Simulation summary

formula; space group; system; method; result
GaNi3Ce4; Pmm2; -; r²SCAN; "crystal density 7.57 g/cm³; ΔE vs. competing phases 128 meV atom⁻¹; cohesive energy 4.40 eV atom⁻¹; electronic DOS g(EF) 1.66 per eV per atom"
PbMg8Ge7As12P4; P1; -; r2SCANh; "calculated Eg (with SOC) 1.62 eV; crystal density 4.12 g/cm³; ΔE vs. competing phases 33 meV atom⁻¹"
(102) chalcopyrite ZnGeAs2 surface; -; -; r2SCAN+rVV10; surface energy σ 0.88 J m⁻²
KAg2Te2; P21/m; (102) surface; r2SCAN+rVV10; surface energy σ 0.39 J m⁻²